Simulation summary

orthorhombic FeMnNi₂ (Pmmm), +1% biaxial strain in the (001) plane by DFT-PBEsol => magnetic moment 0.00 μB per atom
Mo6CoAg (Pm-3) by DFT (LDA) => magnetic moment 0.01 μB per atom
orthorhombic BCoFe (Ima2), +0.75% biaxial strain in the (001) plane by DFT (LDA) => magnetic moment 0.89 μB per atom
trigonal HfS₂Se₂V (P3̄m1) by PBE+D3(BJ) => magnetic moment 0.18 μB per atom
tetragonal RbFeF₄ (rubidium tetrafluoroferrate(III)) (P4/mmm), +3% biaxial strain in the (001) plane, other dimensions held by DFT (r2SCAN) => magnetic moment 0.00 μB per atom
tetragonal Co₂RhRu (P4/mmm) by DFT (r2SCAN) => magnetic moment 1.28 μB per atom
monoclinic O₄TiV (Pc), +1.5% uniaxial strain along [001], other dimensions held by DFT-PBE => magnetic moment 0.17 μB per atom
monoclinic Nb₄Ni₂O₁₃Rb₂ (C2/m) by PBE+U => magnetic moment 0.19 μB per atom
tetragonal CuN₂RbSc (P4̄m2), +1.8% shear strain between [100] and [001] by PW91 => magnetic moment 0.00 μB per atom
hexagonal CrLi₆Na₂O₆ (P6₃cm) by DFT (r2SCAN) => magnetic moment 0.13 μB per atom
trigonal Co₂Ir (P3̄m1), -0.8% biaxial strain in the (0001) plane by DFT (LDA) => magnetic moment 1.01 μB per atom
MnS (manganese sulfide), ultrathin sheet by DFT-PBE => magnetic moment 0.63 μB per atom
rhombohedral LaNd (R3̄m), -0.75% biaxial strain in the (0001) plane by DFT-PBE => magnetic moment 2.06 μB per atom
trigonal CoRu (P3m1) by DFT-PBEsol => magnetic moment 0.58 μB per atom
orthorhombic FeMnPt₂ (Pmmm) by revPBE => magnetic moment 0.00 μB per atom
monoclinic Co₂NiPdPt₂ (C2/m), +0.5% biaxial strain in the (001) plane by WC => magnetic moment 0.93 μB per atom
orthorhombic La₂ScV (Pmm2) by SCAN => magnetic moment 0.66 μB per atom
rhombohedral Gd₄Rh₉Si₅ (R3̄m) by PBE+U => magnetic moment 1.59 μB per atom
K4CuP2 (R-3m), on the lattice of K4CdP2 by PBEsol+D3 => magnetic moment 0.14 μB per atom
orthorhombic FeNi₆Pt (Cmcm), +1.5% biaxial strain in the (010) plane, other dimensions held by DFT-PBE => magnetic moment 0.90 μB per atom
cubic GeRu₃ (Pm3̄m) by DFT-PBEsol (remark: doubtful) => magnetic moment 0.14 μB per atom
TaMnMoP3 (R3) by AM05 => magnetic moment 0.07 μB per atom
Cs3Mn2CrF12 (Amm2) by DFT-PBEsol => magnetic moment 0.61 μB per atom
Fe3Si (Fm-3m) by DFT-PBEsol => magnetic moment 1.19 μB per atom; vs experiment: saturation moment per atom 1.2 μB (DO3, extrapolated to 0 K)
monoclinic Ca₈Ge₂O₁₄V (C2) by PBE+U => magnetic moment 0.04 μB per atom
orthorhombic MnSiN₂ (manganese silicon nitride) (Pna2₁) by PBE+U => magnetic moment 0.00 μB per atom
Ru2CoNi (P2/m), on the lattice of Fe2CoNi by DFT-PBEsol => magnetic moment 0.23 μB per atom
CoZnO2 (P3m1), P3m1 order with 33% unlike pairs by DFT-PBE => magnetic moment 0.74 μB per atom
tetragonal Ba₃O₉Ru₂Ta (P4/mmm) by DFT (r2SCAN) (remark: not the ground state) => magnetic moment 0.21 μB per atom
monoclinic NiO₆TiY₂ (P2₁/c) by DFT (r2SCAN) => magnetic moment 0.20 μB per atom
tetragonal Ca₃O₇SbV (I4mm) by DFT (LDA) => magnetic moment 0.13 μB per atom
tetragonal B₂GeMnV₄ (I4/mcm) by DFT-PBE => magnetic moment 0.00 μB per atom